Computed values

[DFT-PBEsol] Cs3NaSe (Pm-3m, no. 221): hole effective mass (harmonic mean over directions) = 1.049 m0, Hill shear modulus = 3.84 GPa, Young's modulus (Voigt–Reuss–Hill average) = 9.85 GPa, C11 = 19.28 GPa, C12 = 1.62 GPa
[DFT (r2SCAN)] RbTlHfF6 (P312, no. 149), on the lattice of CsTlHfF6 (remark: without LO-TO splitting): highest Γ-point phonon frequency = 566 cm^-1
[DFT (LDA)] MnCoNi10 (C2/m, no. 12): average DOS within approximately ±0.4 eV of the Fermi level = 1.365 states/eV per atom, spin polarization around the Fermi energy = -42.75 %, maximum local spin moment = 3.070 Bohr magnetons
[DFT (r2SCAN)] MnPtNi4 (Cmmm, no. 65), -1.5% uniaxial strain along [100]: average DOS within approximately ±0.2 eV of the Fermi level = 0.714 states/eV per atom, spin polarization around the Fermi energy = -49.85 %, maximum local spin moment = 3.781 Bohr magnetons, total energy per atom referenced to zero strain = 1.355 meV atom⁻¹, σ (uniaxial, tension positive) = -2.406 GPa
[DFT (r2SCAN)] LaAuO2 (R-3m, no. 166), at 8 GPa: relative volume variation = -6.427 %
[DFT (r2SCAN)] PdSe (palladium monoselenide) (P42/mmc, no. 131): average DOS within approximately ±0.2 eV of the Fermi level = 0.310 states/eV per atom, avg. Fermi velocity vF = 2.306 10⁵ m/s
[MACE-MPA-0 (machine-learned potential)] Ba2ScO3Cl (P4/nmm): cell volume per atom = 20 Å³ per atom
[DFT-PBEsol] ordered GaP0.2As0.6Sb0.2 (R3m, no. 160), +1.5% uniaxial strain along [11-20] (remark: without LO-TO splitting): highest Γ-point phonon frequency = 346 cm^-1